Simulation summary

Crystal & Symmetry & Case & Functional & Remark & Result \\
\hline
initially bare Ge(100), with buckled dimers (p(2×2)), after adsorbing 3.1 Br per nm² & - & removal of one surface atom as GeBr(g), 1.28 nm² cell & HSE06//r²SCAN+rVV10 & not checked against measurements; an upper bound & removal energy at the easiest site found, with any ligands taken from the surface 4.28 eV \\
amorphous phase of InGaZnO4 (270 K/ps quench) & - & In atom (bonded to 6 O; 2.77 Å from the defect) at interstitial H (charge +1; as a hydroxyl; nearest metals Ga at 2.3 Å, Ga at 2.7 Å, Zn at 2.7 Å, In at 2.8 Å and Zn at 3.0 Å) & HSE06 on r²SCAN geometries & such values missed their lab check, which had only other elements; a learned potential made the glass & ¹¹⁵In NQCC (C_Q) -214 MHz \\
clean Mo(110) surface & - & reaction MoO2Cl2 → MoO2Cl* + Cl* at a full inhibitor layer of butylamine (bound by BuNH2 → C4H10N* + ½ H2; 5.9 per nm²), A = 1.54 nm² per cell & r²SCAN+rVV10 & not checked against measurements; the inhibitors move aside, over an unknown barrier; the top may be a constrained point on the way into the layer & transition-state level, with the zero of energy at the separated reactants 1.24 eV \\
sudburyite (PdSb) & P63/mmc & r2SCAN structure & PBEsol + Boltzmann transport with a constant relaxation time & the same calculation in r2SCAN missed its lab check on Hall coefficients for a constant mean free path & ordinary Hall coefficient R0 at 295 K in a weak field parallel to a (negative for electron-like carriers) -0.208 ×10⁻¹⁰ m³/C; low-field ordinary RH (295 K, H ∥ c) -1.16 ×10⁻¹⁰ m³/C; orientationally averaged weak-field ordinary Hall coefficient at 295 K -0.526 ×10⁻¹⁰ m³/C \\
gas-phase ion-pair formation e⁻ + InMeEt → InMe⁺ + C2H5⁻ + e⁻ & - & - & ωB97M-V//ωB97X-D3(BJ) & not checked against measurements & thermochemical reaction threshold ΔE(0 K) 8.54 eV \\
hydroxylated anatase TiO2(001) at a terminal OH coverage of 4.7 nm⁻² & - & N atom (in C6H19N2Si, which has no bond to the surface; bonded to 2 C and Si) of reacted SiMe2(NMe2)2 (turned into C6H19N2Si (with H from the slab, with no bond to the surface)), coverage = 0.78/nm2 & r²SCAN+rVV10 & the real surface's full reconstruction is left out; other products may be lower & shortest N–C bond length 1.45 Å; longest N–C bond length 1.46 Å; nitrogen–silicon bond length 1.69 Å; height relative to the topmost heavy atom of the surface before adsorption 2.8 Å \\
bare monoclinic HfO2(-111) & - & ordered monolayer of the thiol C10H5F17S (R-SH → RS* + H*, R = 1H,1H,2H,2H-perfluorodecyl, H* on a surface anion), 2.29 molecules per nm², 1 per cell & rev-vdW-DF2 & - & number of gauche defects in the tails 0 per cell; average number of molecule–surface bonds 2 per molecule; average distance from the adsorbate's S to the surface Hf atoms it is bonded to 2.74 Å \\
methylated amorphous SiO2 (a model of SiOCH), with 2.8 Si-CH3 and 1.4 OH per nm² & - & reaction AcOH → OAc* + H* (by O-H scission, opening one of the surface's Si-O bonds; AcOH = acetic acid), 1.45 nm² cell, gas at 10 Pa & transition-state theory on ωB97M-V//r²SCAN+rVV10 & r2SCAN+rVV10 missed its lab check on sticking probabilities; a lower, reacted state exists; one patch of a glass that a learned potential made; the product can fall back, so it assumes a further step that takes 1 s; the slab may have a lower form; with estimated vibrations & log₁₀ of the net reaction rate per surface site (s⁻¹) at 150 °C, side reactions ignored -13.0; log₁₀ of the net reaction rate per surface site (s⁻¹) at 250 °C, side reactions ignored -13.3; log₁₀ of the net reaction rate per surface site (s⁻¹) at 350 °C, side reactions ignored -13.5; log₁₀ of the net reaction rate per surface site (s⁻¹) at 450 °C, side reactions ignored -13.6 \\
gaseous WMe3 & - & name: trimethyltungsten & ωB97M-V//ωB97X-D3(BJ) & spin-contaminated & W 5d weight in the excess-electron MO of the relaxed anion 40 %; W 6s weight in the excess-electron MO of the relaxed anion 28 %; proportion of the added electron's orbital lying outside the occupied shells of the free atoms at the optimized anion geometry 25 %; RMS orbital radius of the additional electron in the relaxed negative ion 2.9 Å \\
polarite (PdBi) & - & r2SCAN-relaxed structure, b < a < c & hybrid DFT (HSE06) & - & G/A (ballistic) across (111) 0.516 ×10¹⁵ S/m² \\
alpha-Al2O3 & - & iron at the aluminum position, 1 × 10^20 defects per cm^3, each with charge +2 and 3 unpaired electrons, no scattering by free carriers, mean over crystal directions & HSE06 (partly with r²SCAN force constants) + T-matrix and Boltzmann transport & the same calculation in r2SCAN missed its lab check on dopants that give free carriers; the defect's scattering is probably a little low; leaves out scattering by the defect's spin or reorientation & phonon thermal conductivity at 300 K with defect-induced force-constant changes but no mass difference 33.6 W m⁻¹ K⁻¹ \\
single Al atom on freestanding 1T-HfS2 monolayer with one S vacancy in the top S layer & - & deposited from above, final relaxed position & r²SCAN+rVV10 & - & electrons lost by Al according to Bader charge analysis 0.71 e; Hirshfeld magnetic moment of Al 0.47 Bohr magnetons; N↑ − N↓ 1 Bohr magnetons; shortest Al-S distance 2.41 Å; shortest Al-Hf distance 3.03 Å \\
Ni on the Al site at the Σ5 (210)[001] symmetric tilt grain boundary of L1_2 Al3Sc & - & solute coverage of 0.89 nm⁻² & r²SCAN + Landauer transport & this method missed its lab check on pure metals' clean boundaries; may not be converged & ΔγGB (specific resistance change from the clean GB) 0.43 fΩ m²; areal resistance 1.96 fΩ m²; mean electron reflection probability 53.0 %; G/A (Landauer) 0.2705 ×10¹⁵ S/m² \\
Co solute at the Σ9(114)[1-10] STGB in bcc W & - & A = 0.85 nm² per solute & DFT-PBEsol & the same calculation in r2SCAN missed its lab check & min E_seg vs. substitutional solute in bulk W (E_seg < 0: segregation favored) -1.68 eV \\
neutral H atom interacting with a neutral Re atom in vacuum & - & head-on approach along the lowest potential curve found, at the stated c.m. energy & scalar-relativistic r²SCAN & not checked against measurements; lacks spin-orbit coupling, which matters here & distance of closest approach at 1 eV 1.183 Å; distance of closest approach at 3 eV 1.107 Å; distance of closest approach at 10 eV 0.953 Å; distance of closest approach at 30 eV 0.762 Å; distance of closest approach at 100 eV 0.545 Å \\
O_3≡Si• defect near the SiO2/Si(001) interface (model 2) & - & 2.6 Å from interface 1 on the amorphous SiO2 side, EF at the valence-band top of Si, relative to molecular H2 & HISS & one site in one model; not checked against measurements & defect formation energy with the hydrogen-passivated site as the starting structure, charge 0 2.06 eV; defect formation energy with the hydrogen-passivated site as the starting structure, charge -1 3.91 eV \\